DFT results

formula; case; theory; remark; leading-edge position of the O K-edge XAS at σ_abs = 0.25 Mb [eV]; absorption-weighted mean photon energy ⟨E⟩ at the O K edge from 528 to 548 eV [eV]; 1st peak energy in O K-XANES (of 2 peaks) [eV]; absorption peak position E_peak at the O K edge (peak 2 of 2) [eV]
amorphous InGaZnO4 quenched at 270 K/ps; O atom (neighbours Ga at 1.93 Å (which has 5 O), Zn at 2.04 Å (4 O), In at 2.19 Å (6 O), In at 2.22 Å (6 O)), undefected host, quenched structure no. 4, broadening width 1 eV, energies corrected to reproduce the experimental peak in ZnO; r²SCAN with half a core hole; "such values missed their lab check; a learned potential made the glass"; 532.08; 538.68; 534.3; 539.7